Pd₈Cu₂In (100) surface in C2/m, 13.2 Å film / r2SCAN meta-GGA / mean nearest-neighbour distance: 2.627 Å / slab thickness between the outermost nuclei: 12.10 Å / minimum interatomic distance: 2.500 Å
ZrSn₂PtSe₈ in C2, 2D sheet, 2 layers / r2SCAN+rVV10 / mean nearest-neighbour distance: 2.575 Å / thickness between the outermost atoms: 9.370 Å / avg. interlayer spacing: 6.147 Å
Sc₅SiSe₄ (100) surface in I4/m, 8.6 Å film / r2SCAN meta-GGA / mean nearest-neighbour distance: 2.610 Å / slab thickness between the outermost nuclei: 8.025 Å / minimum interatomic distance: 2.534 Å
TaMo2C, (11-20) film, about 8 Å thick (on the ordered crystal's own axes), with W for the outermost Mo / DFT (PBEsol) / mean nearest-neighbour distance: 2.225 Å / thickness between the outermost atoms: 6.366 Å / minimum distance d_min from a substitution site to any atom in the rest of the slab: 2.015 Å
Hf₄VGa₃ (100) surface in I4/mcm, 10.4 Å film / r2SCAN meta-GGA / mean nearest-neighbour distance: 2.702 Å / slab thickness between the outermost nuclei: 9.555 Å / minimum interatomic distance: 2.583 Å
Ru₂IrO₆, thin film exposing the (0001) face, about 8 Å thick ({111} on the underlying cubic axes), with Se for the outermost O / DFT (PBEsol) / mean nearest-neighbour distance: 2.188 Å / thickness between the outermost atoms: 8.857 Å / minimum distance d_min from a substitution site to any atom in the rest of the slab: 2.445 Å
Pt₂Ni₅ (001) surface in C2/m, 17.0 Å film / DFT (PBEsol) / mean nearest-neighbour distance: 2.452 Å / slab thickness between the outermost nuclei: 15.90 Å / minimum interatomic distance: 2.392 Å
barium hexafluorotitanate (112̄0) surface in R3̄m, 14.8 Å film / HSE06 hybrid DFT / mean nearest-neighbour distance: 1.974 Å / slab thickness between the outermost nuclei: 13.80 Å / minimum interatomic distance: 1.822 Å